{"compound": "AuCuIn4", "space_group": "I422", "method": "r2SCAN", "out-of-plane (c-axis) ρλ product [10⁻¹⁶ Ω m²]": 8.115}
{"compound": "Zr2AgCu", "space_group": "P4mm", "method": "TM", "remark": "doubtful: the cell isn't fully relaxed", "density of states within about 0.2 eV of the Fermi energy [states/eV per atom]": 0.583, "Fermi velocity averaged over the Fermi surface [10⁵ m/s]": 4.695}